Compound; Symmetry; Case; Functional; Remark; Result
BiInSe₂Te; -; nanosheet, ε_biax = +1% in plane; revPBE+D3; doubtful; electron affinity (EA) 4.79 eV
GaSb; Pa3̄, No. 205; -; rev-vdW-DF2; -; electronic density of states near the Fermi level (within about 0.4 eV) 0.186 states/eV per atom